Calculated properties

[r2SCAN+rVV10] CrVTe4 (C2/m): closest Cr–Te contact distance = 2.70 angstrom, closest V–Te contact distance = 2.70 angstrom
[r2SCAN+rVV10] La5BiSe4 (lanthanum bismuth selenide) (Immm): closest La–Se contact distance = 3.03 angstrom, closest La–Bi contact distance = 3.11 angstrom
[r²SCAN] ScNi9Sn2 intermetallic (P4/mmm): first-neighbor distance r(Ni–Ni) = 2.59 angstrom, closest Ni–Sn contact distance = 2.60 angstrom, closest Sc–Ni contact distance = 2.60 angstrom
[r2SCAN+rVV10] Rb3PbMg2Cl9 (rubidium lead magnesium chloride) (P-3m1): closest Mg–Cl contact distance = 2.47 angstrom, closest Pb–Cl contact distance = 2.80 angstrom, closest Rb–Cl contact distance = 3.59 angstrom
[r²SCAN] AgPuS2 (P21/m): closest Ag–S contact distance = 2.49 angstrom, closest Pu–S contact distance = 2.77 angstrom
[r²SCAN] AgCdF4 (silver cadmium fluoride) (I4/mcm): closest Ag–F contact distance = 2.10 angstrom, closest Cd–F contact distance = 2.33 angstrom
[r2SCAN+rVV10] Fr2TcBr6 (francium technetium bromide) (Fm-3m): closest Tc–Br contact distance = 2.53 angstrom, closest Fr–Br contact distance = 3.81 angstrom
[r²SCAN] Cu4Sn7S16 (copper tin sulfide) (R3m): closest Cu–S contact distance = 2.22 angstrom, closest Sn–S contact distance = 2.54 angstrom
[r2SCAN+rVV10] Ag2KSbSe4 (I-42m): closest Sb–Se contact distance = 2.50 angstrom, closest Ag–Se contact distance = 2.69 angstrom, closest K–Se contact distance = 3.33 angstrom
[r2SCAN+rVV10] Pr3OsI3 (praseodymium osmium iodide) (P2_1/m): closest Pr–Os contact distance = 2.69 angstrom, closest Pr–I contact distance = 3.22 angstrom
[r²SCAN] Mg6Ag2Ga intermetallic (Immm): closest Mg–Ag contact distance = 2.69 angstrom, closest Ag–Ga contact distance = 2.77 angstrom, closest Mg–Ga contact distance = 2.90 angstrom
[r²SCAN] Mg4CuGa intermetallic (C2/c): first-neighbor distance r(Cu–Cu) = 2.56 angstrom, closest Mg–Cu contact distance = 2.64 angstrom, closest Mg–Ga contact distance = 2.83 angstrom